Computed values

Crystal; Space group; Functional; Result; experiment
RbLi4NbO5; P-1; r2SCAN shifted to the HSE06 gap; "zero-frequency electronic refractive index 1.84; ε_inf 3.40; index of refraction at 589 nm 1.88; static electronic birefringence 0.040; Δn(589 nm) 0.046; Abbe no. 37"; -
BaSrInWO6; C2/c; r2SCAN+U shifted to the HSE06 gap; "zero-frequency electronic refractive index 2.13; ε_inf 4.52; index of refraction at 589 nm 2.19; static electronic birefringence 0.061; Δn(589 nm) 0.064; lowest photon energy with direct absorption coefficient α_dir ≥ 1 μm⁻¹ 3.02 eV"; -
GdY3Fe4O12; Pm; r2SCAN+U shifted to the HSE06 gap; "zero-frequency electronic refractive index 2.19; ε_inf 4.78; index of refraction at 589 nm 2.27; static electronic birefringence 0.045; Δn(589 nm) 0.053; Abbe no. 19"; -
TbSb2O4Cl; P4/mmm; r2SCAN shifted to the HSE06 gap; "zero-frequency electronic refractive index 2.31; ε_inf 5.34; index of refraction at 589 nm 2.44; static electronic birefringence 0.105; Δn(589 nm) 0.063; lowest photon energy with direct absorption coefficient α_dir ≥ 1 μm⁻¹ 2.49 eV"; -
Pb5SnS6; C2/m; r2SCAN+rVV10 shifted to the HSE06 gap; "zero-frequency electronic refractive index 3.96; ε_inf 15.7; index of refraction at 589 nm 4.60; static electronic birefringence 0.006; Δn(589 nm) 0.067; lowest photon energy with direct absorption coefficient α_dir ≥ 1 μm⁻¹ 0.62 eV"; -
Tl2SrUS4; P2/m; r2SCAN+rVV10 shifted to the HSE06 gap; "zero-frequency electronic refractive index 2.39; ε_inf 5.72; index of refraction at 589 nm 2.52; static electronic birefringence 0.091; Δn(589 nm) 0.120; lowest photon energy with direct absorption coefficient α_dir ≥ 1 μm⁻¹ 2.68 eV"; -
Na6TiBr8; R-3m; r2SCAN+U+rVV10 shifted to the HSE06 gap; "zero-frequency electronic refractive index 1.72; ε_inf 2.95; index of refraction at 589 nm 1.75; Abbe no. 34; lowest photon energy with direct absorption coefficient α_dir ≥ 1 μm⁻¹ 5.26 eV; calculated onset energy in excess of the band gap Eg 2.39 eV"; -
Ac2O2Se; P-3m1; r2SCAN shifted to the HSE06 gap; "zero-frequency electronic refractive index 2.16; ε_inf 4.68; index of refraction at 589 nm 2.23; static electronic birefringence 0.038; Δn(589 nm) 0.043; Abbe no. 23"; -
Ba3O2(PO4); Cm; r2SCAN shifted to the HSE06 gap; "zero-frequency electronic refractive index 1.84; ε_inf 3.39; index of refraction at 589 nm 2.11; static electronic birefringence 0.384; Δn(589 nm) 0.975; lowest photon energy with direct absorption coefficient α_dir ≥ 1 μm⁻¹ 2.42 eV"; -
C18H20N2NiO4; P-1; r2SCAN+rVV10 shifted to the HSE06 gap; "zero-frequency electronic refractive index 1.86; ε_inf 3.44; index of refraction at 589 nm 1.92; static electronic birefringence 0.548; Δn(589 nm) 0.630; Abbe no. 17"; -
Sr2MgBiSb; Cmc21; r2SCAN shifted to the HSE06 gap with spin–orbit coupling; "zero-frequency electronic refractive index 3.06; ε_inf 9.39; index of refraction at 589 nm 3.88; static electronic birefringence 0.013; Δn(589 nm) 0.325; lowest photon energy with direct absorption coefficient α_dir ≥ 1 μm⁻¹ 1.28 eV"; -
huntite-type GdGa3(BO3)4; -; r2SCAN shifted to the HSE06 gap; "zero-frequency electronic refractive index 1.73; ε_inf 2.98; index of refraction at 589 nm 1.74; static electronic birefringence 0.057; Δn(589 nm) 0.059; Abbe no. 86"; -
K2UBr5; Pnma; r2SCAN+U shifted to the HSE06 gap; "zero-frequency electronic refractive index 1.82; ε_inf 3.33; index of refraction at 589 nm 1.87; static electronic birefringence 0.018; Δn(589 nm) 0.027; Abbe no. 21"; -
Sr2ZnTe3; Pnma; r2SCAN+rVV10 shifted to the HSE06 gap; "zero-frequency electronic refractive index 2.58; ε_inf 6.66; index of refraction at 589 nm 2.83; static electronic birefringence 0.016; Δn(589 nm) 0.021; lowest photon energy with direct absorption coefficient α_dir ≥ 1 μm⁻¹ 2.39 eV"; -
SiO2; Imma; r2SCAN shifted to the HSE06 gap; "zero-frequency electronic refractive index 1.35; ε_inf 1.83; index of refraction at 589 nm 1.36; static electronic birefringence 0.001; Δn(589 nm) 0.001; Abbe no. 87"; "SiO2 (amorphous): refractive index = 1.46 (glass), electronic permittivity = 2.13; SiO2 (phase not stated): size of the birefringence = 0.009"
Cu2MgSiSe2S2; C2; r2SCAN shifted to the HSE06 gap; "zero-frequency electronic refractive index 2.48; ε_inf 6.16; index of refraction at 589 nm 2.65; static electronic birefringence 0.083; Δn(589 nm) 0.110; lowest photon energy with direct absorption coefficient α_dir ≥ 1 μm⁻¹ 2.58 eV"; -
C4H12AuN; P4/nmm; r2SCAN+rVV10 shifted to the HSE06 gap; "zero-frequency electronic refractive index 1.95; ε_inf 3.80; index of refraction at 589 nm 2.04; static electronic birefringence 0.015; Δn(589 nm) 0.026; Abbe no. 13"; -
inverse spinel NiMn2O4; Imma; r2SCAN+U shifted to the HSE06 gap; "zero-frequency electronic refractive index 2.58; ε_inf 6.65; index of refraction at 589 nm 3.15; static electronic birefringence 0.057; Δn(589 nm) 0.777; lowest photon energy with direct absorption coefficient α_dir ≥ 1 μm⁻¹ 1.76 eV"; -
Pd2N2F3; C2/m; r2SCAN+rVV10 shifted to the HSE06 gap; "zero-frequency electronic refractive index 3.23; ε_inf 10.4; static electronic birefringence 2.790; Δn(589 nm) 0.997; lowest photon energy with direct absorption coefficient α_dir ≥ 1 μm⁻¹ 0.86 eV; calculated onset energy in excess of the band gap Eg 0.06 eV"; -
Ac2TeS2; P-3m1; r2SCAN+rVV10 shifted to the HSE06 gap; "zero-frequency electronic refractive index 2.42; ε_inf 5.86; index of refraction at 589 nm 2.56; static electronic birefringence 0.022; Δn(589 nm) 0.029; Abbe no. 14"; -
MnVF6; P-1; r2SCAN+U shifted to the HSE06 gap; "zero-frequency electronic refractive index 1.70; ε_inf 2.90; index of refraction at 589 nm 1.86; static electronic birefringence 0.149; Δn(589 nm) 0.350; lowest photon energy with direct absorption coefficient α_dir ≥ 1 μm⁻¹ 2.45 eV"; -
CrTiO3(OH); Pmc21; r2SCAN+U shifted to the HSE06 gap; "zero-frequency electronic refractive index 2.14; ε_inf 4.58; index of refraction at 589 nm 2.21; static electronic birefringence 0.115; Δn(589 nm) 0.123; Abbe no. 22"; -
CsUTaO6; Imma; r2SCAN shifted to the HSE06 gap; "zero-frequency electronic refractive index 2.01; ε_inf 4.03; index of refraction at 589 nm 2.07; static electronic birefringence 0.022; Δn(589 nm) 0.026; Abbe no. 23"; -
LiBiBr4; C2/m; r2SCAN+rVV10 shifted to the HSE06 gap; "zero-frequency electronic refractive index 2.20; ε_inf 4.86; index of refraction at 589 nm 2.33; static electronic birefringence 0.099; Δn(589 nm) 0.120; Abbe no. 12"; -
CaFeF6; P-1; r2SCAN+U shifted to the HSE06 gap; "zero-frequency electronic refractive index 1.64; ε_inf 2.68; index of refraction at 589 nm 1.72; static electronic birefringence 0.122; Δn(589 nm) 0.129; lowest photon energy with direct absorption coefficient α_dir ≥ 1 μm⁻¹ 2.29 eV"; -
Ba3WO6; C2/m; r2SCAN shifted to the HSE06 gap; "zero-frequency electronic refractive index 2.04; ε_inf 4.15; index of refraction at 589 nm 2.09; static electronic birefringence 0.025; Δn(589 nm) 0.030; Abbe no. 27"; -
BaCoWO6; C2; r2SCAN+U shifted to the HSE06 gap; "zero-frequency electronic refractive index 2.20; ε_inf 4.85; index of refraction at 589 nm 2.34; static electronic birefringence 0.193; Δn(589 nm) 0.262; Abbe no. 11"; -
MgGa2H2F6; P-3m1; r2SCAN+rVV10 shifted to the HSE06 gap; "zero-frequency electronic refractive index 1.42; ε_inf 2.01; index of refraction at 589 nm 1.43; static electronic birefringence 0.013; Δn(589 nm) 0.014; Abbe no. 64"; -
RbNaFeCl4; P21; r2SCAN+U+rVV10 shifted to the HSE06 gap; "zero-frequency electronic refractive index 1.65; ε_inf 2.73; index of refraction at 589 nm 1.68; static electronic birefringence 0.009; Δn(589 nm) 0.010; Abbe no. 38"; -
SrGaPaO5; C2/c; r2SCAN shifted to the HSE06 gap with spin–orbit coupling; "zero-frequency electronic refractive index 1.83; ε_inf 3.36; index of refraction at 589 nm 1.86; static electronic birefringence 0.027; Δn(589 nm) 0.028; Abbe no. 45"; -
C10H8Cl2N2S2Sn; C2/c; r2SCAN+rVV10 shifted to the HSE06 gap; "zero-frequency electronic refractive index 1.91; ε_inf 3.66; index of refraction at 589 nm 1.98; static electronic birefringence 0.135; Δn(589 nm) 0.161; Abbe no. 17"; -
K2MnP2S7; P-1; r2SCAN+rVV10 shifted to the HSE06 gap; "zero-frequency electronic refractive index 2.34; ε_inf 5.49; index of refraction at 589 nm 2.48; static electronic birefringence 0.379; Δn(589 nm) 0.427; lowest photon energy with direct absorption coefficient α_dir ≥ 1 μm⁻¹ 1.23 eV"; -